First-principles data

YInNb2O8 (P2, monoclinic) by DFT-HSE06 (remark: doubtful: it includes the strain energy of another functional's geometry) => energy of mixing from InNbO4 and YNbO4 in the P2/c structure 19.02 meV/atom